| Crystal | System | Theory | Remark | Average Z*$_{Born}$(Y) [e] | Average Z*$_{Born}$(Hf) [e] | Average Z*$_{Born}$(O) [e] |
|---|---|---|---|---|---|---|
| P42/nmc tetragonal HfO$_{2}$, Y on 12.5% of cation sites, compensating O vacancies on 3.12% of O sites | ε$_{xx}$ = ε$_{yy}$ = -2% referred to the polar phase's (001) plane, this phase's own lowest-energy orientation, one SQS realization, Hf$_{28}$Y$_{4}$O$_{62}$ | r²SCAN+rVV10 | the tetragonal cell is distorted, and is tetragonal only on average | 3.95 | 5.20 | -2.60 |